Calculated properties

According to r2SCAN+rVV10, K₂CuBr₂Cl₂ [Cmmm] has a hole mass (along a) of 1.2 m_e and a hole mass (along b) of 3.0 m_e.

At the r2SCAN+U level, LiCo₂O₄ [P2/m] shows a bulk modulus of 105 GPa.

According to r²SCAN, SrLa₂Sn₂ [P4/mbm] has a resistivity times mean free path along worst axis of 140 ×10⁻¹⁶ Ω m².

According to r²SCAN, HfZr₂Co [Pnma] has a volume of 20 Å³/atom.

According to r2SCAN shifted to the HSE06 gap, RaAuO₂ [C2/m] has a refractive index at long wavelengths of 2.23, an electronic permittivity of 4.99, a refractive index at 589 nm of 2.35, a birefringence at long wavelengths of 0.346, a birefringence at 589 nm of 0.440 and an onset of direct absorption at 1 per μm of 3.14 eV.

According to r2SCAN+rVV10, ZrNbSe4 [C2/m] has an interband ε2 (0.5 eV) of 3.0, an interband ε2 (0.75 eV) of 7.4, an interband ε2 (1 eV) of 9.2, an interband ε2 (1.25 eV) of 11, an interband ε2 (1.5 eV) of 12 and an interband ε2 (2 eV) of 7.9.

At the r²SCAN level, MgNbB₄ [Immm] shows an absorption of a small sphere in water (400 to 700 nm) of 18 μm²/μm³ and an absorption of a small sphere in water (700 to 1350 nm) of 6.0 μm²/μm³.

At the r²SCAN level, Sc5Mg2Pd2Au [P4/mbm] shows a mean Bader basin volume (Sc) of 13.7 Å³, a mean Bader basin volume (Mg) of 17.1 Å³, a mean Bader basin volume (Pd) of 37.4 Å³ and a mean Bader basin volume (Au) of 36.5 Å³.

At the r2SCAN+rVV10 level, PbSnCl4 [P21/c] shows a field gradient Vzz (Pb) of 9.67 ×10²¹ V/m², a field gradient's asymmetry (Pb) of 0.10, a field gradient Vzz (Sn) of 3.67 ×10²¹ V/m² and a field gradient's asymmetry (Sn) of 0.15.

At the r2SCAN+rVV10 level, C8H12N6O6 [P21/c] shows a volume of 9 Å³/atom.

According to r2SCAN+rVV10, Cs₄GeSiS₆ [Cm] has a mean Bader basin volume (Cs) of 38.8 Å³, a mean Bader basin volume (Ge) of 13.3 Å³, a mean Bader basin volume (Si) of 6.1 Å³ and a mean Bader basin volume (S) of 36.4 Å³.

According to r²SCAN, CaPt₂GeSi [P4/nmm] has a shear modulus of 30.1 GPa, a Young's modulus of 83.9 GPa, a Poisson ratio of 0.39, a density of 9.77 g/cm³, a hydrostatic bulk modulus of 128 GPa and a universal anisotropy index of 2.5.

At the r²SCAN level, Sc8FeSn2 [Immm] shows a plasma frequency of 2.22 eV, a rms Fermi velocity of 2.34 ×10⁵ m/s, a resistivity times mean free path of 26.0 ×10⁻¹⁶ Ω m², a lowest plasma frequency of 1.86 eV, a highest plasma frequency of 2.78 eV and a resistivity times mean free path along best axis of 17.9 ×10⁻¹⁶ Ω m².

At the r2SCAN+rVV10 level, Ca4BiNSe [Cmcm] shows a field gradient Vzz (Bi) of -17.0 ×10²¹ V/m², a field gradient's asymmetry (Bi) of 0.17, a quadrupole coupling size (Bi) of 174 MHz, a highest NQR line (Bi) of 28.9 MHz, a field gradient Vzz (N) of 1.70 ×10²¹ V/m² and a field gradient's asymmetry (N) of 0.00.

At the r²SCAN level, FeCu₃Al₆ [P3m1] shows a resistivity times mean free path along worst axis of 67.2 ×10⁻¹⁶ Ω m².

At the r²SCAN level, Ta6Mo5Si [Immm] shows a volume of 16 Å³/atom.